Calculated properties

BaCaNH (P63mc)
functional: r²SCAN
average electron effective mass: 2.89 m₀

LiAgWO4 (I-4)
functional: PBEsol
average electron effective mass: 0.69 m₀

As1 Bi2 O8 V1 (I4̄, #82)
functional: SCAN
average electron effective mass: 2.18 m₀

Hg1 S2 Se2 Zn3 (R3m, #160)
functional: mBJ
average electron effective mass: 0.20 m₀